Simulation summary

A Ga atom (bonded to 5 O at 1.86 to 2.08 Å) in amorphous InGaZnO4 generated with a cooling rate of 270 K/ps (sample 1, generated by quenching, no defect introduced) was studied in r²SCAN (remark: such values missed their lab check; a learned potential made the glass), where its quadrupole interaction constant C_Q of the ⁷¹Ga nucleus equals 16.6 MHz and its asymmetry parameter of the nuclear quadrupole interaction equals 0.39.

Within r2SCAN+rVV10, a gain peak (mostly the O-H stretch of hydrogen-bonded OH bonded to Si) in the infrared difference spectrum (after less before, reacting groups only, field normal to the surface, 20 cm-1 line width) of the step O-MoCl4* + H2O → O-MoCl3(OH)* + HCl (earlier: MoCl5 binds at O-H and loses Cl as HCl) on α-cristobalite SiO2(101) with 4.9 single silanols per nm² (1.6 nm² cell) (remark: not checked against measurements; the product may have lower forms) is found to have an IR intensity gain per cell, expressed as a single line of equal peak height of 110 km/mol.

HfCl4 adsorbed on a full inhibitor layer of benzotriazole (bound by benzotriazole → C6H5N3*; 1.9 per nm²), less one molecule per cell, on clean Ru(0001) surface (supercell area of 1.57 nm²) was studied in optB88-vdW//r2SCAN+rVV10 (remark: not checked against measurements), where its molecular ΔE_ads (negative for binding) equals -2.67 eV.

Within r2SCAN on r2SCAN+rVV10 geometries, a surface O atom (bonded to Si, and to Hf of the adsorbate; accepting an H bond from N; level with the adsorbate-free surface's top heavy atom) beside the adsorbed product of the step O-H* + Hf(NMe2)4 → O-Hf(NMe2)3* + HNMe2 on β-Si3N4 (0001) with surface densities of 6.0 nm⁻² for OH and 6.0 nm⁻² for NH (adsorbate coverage of 0.67 per nm²) (remark: the surface is metastable, as it has a lower form; the product may have lower forms) is found to have an atoms-in-molecules (AIM) charge on O in the ground state of -1.52 e and a Bader charge of O with the core hole (hole charge included) of -0.88 e.

Within rev-vdW-DF2, AlHCl2(ads) → AlHCl(ads) + Cl(ads) on Al-terminated θ-phase CuAl2(001) (remark: this method missed its lab check) is found to have a forward activation barrier from the adsorbed reactant of 0.23 eV and an apparent activation barrier, referenced to the gas-phase reactant of -1.49 eV.

a two-atom system of uncharged Al and Sb in free space (most stable electronic state found, E = 0 for the dissociated atoms) was studied in scalar-relativistic LDA (remark: not checked against measurements), where its pair potential V(r) at r = 0.6 Å equals 728.6 eV, its pair potential V(r) at r = 0.7 Å equals 450.0 eV, its pair potential V(r) at r = 0.8 Å equals 275.5 eV, its pair potential V(r) at r = 0.9 Å equals 169.3 eV, its pair potential V(r) at r = 1 Å equals 106.6 eV and its pair potential V(r) at r = 1.1 Å equals 68.91 eV.

Within one-shot HSE06 on r2SCAN+rVV10 orbitals and geometries, a freestanding (112)-oriented tetragonal HfO2 (P42/nmc) thin film with a thickness of 8 cation layers (indices referred to a 3.6 × 3.6 × 5.2 Å cell, 1 O adsorbed as peroxide per 36 Å² surface cell on each side) (remark: this method missed its lab check; the k-mesh can miss a band edge) is found to have an ionization energy from the bulk VBM at the surface with the higher vacuum level of 9.33 eV and a bulk-referenced ionization potential on the side with the lower vacuum level of 8.27 eV.

Within r2SCAN+rVV10, Ca-doped polar orthorhombic HfO2 (Pca2₁) with Ca on 3.12% of cation sites and charge-compensating vacancies on 1.56% of O sites (single-domain (111) epitaxial film at -1% in-plane biaxial strain, single Hf31CaO63 SQS, 1 ∥ long axis, 3 ∥ polarization defined relative to the fluorite phase) (remark: not checked against measurements) is found to have an e33 of -1.45 C/m², an e31 of -1.17 C/m², an e32 of -1.46 C/m², an e15 of -0.15 C/m² and an e24 of 0.60 C/m².

ZrO2 (polar orthorhombic, Pca2_1) co-doped with Y on 12.5% and Si on 6.25% of cation sites, with charge-compensating vacancies on 3.12% of the O sublattice (zero external stress, single Zr26Y4Si2O62 SQS cell, concerted ferroelectric switching by O migration across the cation layers via Pbcm) was studied in HSE06 on r2SCAN+rVV10 geometries (remark: not checked against measurements), where its energy barrier for polarization reversal equals 195.0 meV per formula unit.

thermal ALD of Mo on Mo(110) from Mo((CH3)3CN)2Cl2, then H2O (doses: 10 Pa for 2 s then 100 Pa for 10 s, with 5 s purges) was studied in a mean-field microkinetic model on rev-vdW-DF2 (worse than guessing on published processes) (remark: this model missed its lab check; the model has no sink for the precursor's carbon, so any that stays limits growth; saturation is unsure, as dense layers rebuild the surface; no growth of Mo, with solid C favoured; that may be false, as this functional puts deposition too far uphill; not yet steady), where its net Mo loading per cycle at T = 100 °C equals 0.00 atoms/nm² and its net Mo loading per cycle at T = 300 °C equals 0.00 atoms/nm².

The reaction Ge2H6(g) → Ge2H5* + H* (dissociative adsorption) at neighbouring atoms of two dimers in one row (bare Si and bare Si) on 2×1-reconstructed Si(001), otherwise H-terminated (surface supercell of 2.36 nm²) was studied in transition-state theory on RPBE//r2SCAN+rVV10 (remark: r2SCAN+rVV10 missed its lab check on barriers; the saddle may be that of another motion), where its log10 of the reaction rate per free site in s⁻¹ from the gas at 1 Torr and 400 °C equals 0.8, its log10 of the reaction rate per free site in s⁻¹ from the gas at 1 Torr and 600 °C equals 1.0, its log10 of the reaction rate per free site in s⁻¹ from the gas at 1 Torr and 800 °C equals 1.1 and its log10 of the reaction rate per free site in s⁻¹ from the gas at 1 Torr and 1000 °C equals 1.3.

CO adlayer on the Ni/Si-terminated NiSi(111) surface (A = 1.16 nm²) was studied in rev-vdW-DF2, where its work function of the adsorbate-covered surface at 6.9 per nm² equals 5.55 eV, its q_Bader per adsorbate (average, 6.9 nm⁻²) equals -0.87 e, its work function of the adsorbate-covered surface at 8.6 per nm² equals 5.61 eV, its q_Bader per adsorbate (average, 8.6 nm⁻²) equals -0.75 e, its work function of the adsorbate-covered surface at 10.4 per nm² equals 5.92 eV and its q_Bader per adsorbate (average, 10.4 nm⁻²) equals -0.51 e.

the Al-terminated θ-CuAl2(110) / 2 atomic planes of rock-salt TiN(001) / Al-terminated θ-CuAl2(110) junction (stack listed bottom to top, 5:12:5 surface unit cells, maximum strain 2.8%, twist between close-packed rows of successive crystals 16° then 16°) was studied in PBEsol + Landauer transport (remark: the same calculation in r2SCAN missed its lab check on sharp joins of pure metals; an idealized interface; may not be converged), where its specific resistance (resistance × area) equals 2.71 fΩ m², its R̄ equals 71.4 % and its Landauer conductance per unit cross-sectional area equals 0.2634 ×10¹⁵ S/m².

An In interstitial defect (In_{i}) in 3C-SiC (in the lowest-energy configuration along its migration path) was studied in r²SCAN (remark: not checked against measurements), where its P_min (q = +3, E_F at VBM), lowest principal value of the elastic dipole tensor P_ij (P > 0 for expansion) equals 21.9 eV, its P_2 (principal elastic dipole components ordered P_1 ≤ P_2 ≤ P_3, positive = expansive), q = +3, E_F = E_VBM equals 28.1 eV and its largest principal elastic dipole component, q = +3, Fermi level referenced to and set at the VBM (positive sign for lattice dilation) equals 30.1 eV.

Within RPBE-D3//r2SCAN+rVV10, BCl3 adsorbed on amorphous Al2O3 with 7.2 F per nm² (coverage 0.90 × 10¹⁴ cm⁻², molecular state) (remark: not checked against measurements; partly dissociated, with a bond stretched by over 18%; one small patch, and a learned potential made the glass; the surface is metastable, as it has a lower form; at best metastable, as a reacted form is lower in r2SCAN+rVV10; a bond of the surface opens) is found to have an adsorption energy (negative if bound) of -1.22 eV.

an isolated pair of neutral Sr and Lu atoms (lowest electronic state found, spin-unrestricted) was studied in scalar-relativistic r2SCAN, where its expectation value of S² at a separation of 2.4 Å equals 3.86, its expectation value of S² at a separation of 2.6 Å equals 3.85, its expectation value of S² at a separation of 2.8 Å equals 3.83 and its expectation value of S² at a separation of 3 Å equals 3.81.